## amorphous In-Ga oxide (In:Ga = 1:5), Ga atom (bonded to 4 O; to 5 O without the defect; 2.78 Å from the defect) at interstitial H (charge -1; as a hydroxyl; nearest metals Ga at 2.6 Å, In at 2.7 Å, Ga at 2.8 Å, Ga at 2.9 Å and Ga at 3.2 Å)
LAK on r²SCAN geometries results
remark: such values missed their lab check; a learned potential made the glass; metals trap two of the electrons, and in HSE06 such forms are almost never as stable as charge +1; includes a lasting rearrangement of the glass
NQCC C_Q for Ga-71: 26.3 MHz

## amorphous Ga-Zn oxide (Ga:Zn = 5:1), Ga atom (bonded to 4 O at 1.80 to 1.90 Å), defect-free, quenched sample 7
DFT-r2SCAN results
remark: such values missed their lab check; a learned potential made the glass
NQCC C_Q for Ga-71: 15.7 MHz
η (EFG): 0.34